Calculated properties

Within ωB97M-V//ωB97X-D3(BJ), the gas-phase dissociation PdS⁻ → Pd + S⁻ (remark: not checked against measurements; unsure, as CCSD(T) disagrees) is found to have a dissociation energy at 0 K of 2.07 eV. gas-phase elimination of an atomic sulfur anion from RuS3⁻ to leave RuS2 was studied in ωB97M-V//ωB97X-D3(BJ) (remark: not checked against measurements; unsure, as CCSD(T) disagrees; the double hybrid and the other functionals disagree; a ground state's spin is unsure), where its dissociation energy at 0 K equals 4.65 eV. bond cleavage in gaseous TiH2F⁻ yielding TiHF⁻ and a neutral H atom was studied in ωB97M-V//ωB97X-D3(BJ) (remark: not checked against measurements; a ground state's spin is unsure; spin-contaminated), where its dissociation energy at 0 K equals 3.17 eV. Within ωB97M-V//ωB97X-D3(BJ), gas-phase elimination of an atomic bromine anion from B2Br4⁻ to leave BBr2BBr (parent molecule: diboron tetrabromide) (remark: not checked against measurements) is found to have a dissociation energy at 0 K of 2.69 eV.